Calculated properties

Compound & Space group & Method & Result \\
\hline
trigonal VSrTeO₆ & P312, trigonal & DFT-r2SCAN & valence-band separation E$_{v1}$ − E$_{v2}$ within the VBM spin channel 2.13 eV \\
rhombohedral PbMn$_{3}$(CO$_{3}$)$_{4}$ & R32 & r2SCAN+U & valence-band separation E$_{v1}$ − E$_{v2}$ within the VBM spin channel 0.03 eV \\
monoclinic cesium silver plutonium telluride (Cs$_{2}$Ag$_{2}$PuTe$_{4}$) & C2/m & r2SCAN+rVV10 & valence-band separation E$_{v1}$ − E$_{v2}$ within the VBM spin channel 0.09 eV \\
monoclinic rubidium vanadium sulfide (RbVS$_{2}$) & C2/c & r2SCAN+rVV10 & valence-band separation E$_{v1}$ − E$_{v2}$ within the VBM spin channel 0.00 eV \\
Li2SrUTe4 & P2/m & r2SCAN+rVV10 & valence-band separation E$_{v1}$ − E$_{v2}$ within the VBM spin channel 0.18 eV \\
monoclinic MgFe$_{2}$(PO$_{4}$)$_{2}$ & C2/c & r2SCAN+U & valence-band separation E$_{v1}$ − E$_{v2}$ within the VBM spin channel 0.00 eV; energy separation between the spin-up and spin-down valence-band maxima 0.20 eV \\
orthorhombic barium lead manganese selenide (BaPbMnSe$_{3}$) & Cmcm & r2SCAN+rVV10 & valence-band separation E$_{v1}$ − E$_{v2}$ within the VBM spin channel 0.14 eV \\
K2TcI6 & P21/c & r2SCAN+rVV10 & valence-band separation E$_{v1}$ − E$_{v2}$ within the VBM spin channel 0.00 eV \\
Rb2Ag(CO3)2 & C2/m & DFT-r2SCAN & valence-band separation E$_{v1}$ − E$_{v2}$ within the VBM spin channel 0.54 eV \\
triclinic cesium rubidium iron chloride (CsRbFeCl$_{4}$) & P-1 & r2SCAN+U+rVV10 & valence-band separation E$_{v1}$ − E$_{v2}$ within the VBM spin channel 0.00 eV \\
monoclinic lithium cobalt rhodium oxide (Li$_{2}$CoRh$_{2}$O$_{6}$) & C2/m & r2SCAN+U & valence-band separation E$_{v1}$ − E$_{v2}$ within the VBM spin channel 0.05 eV \\
Li4OsTcO6 & C2 & DFT-r2SCAN & valence-band separation E$_{v1}$ − E$_{v2}$ within the VBM spin channel 0.25 eV \\